Calculated properties

crystal & symmetry & theory & [10−1] hole mass [m_0] & effective mass of holes in the b direction [m_0] & effective mass of holes in a direction inclined at 27° to [101] [m_0] \\
\hline
Bi$_{4}$In$_{9}$Ga$_{3}$S$_{24}$ & #6 & r²SCAN+rVV10 & 1.5 & 1.8 & 11 \\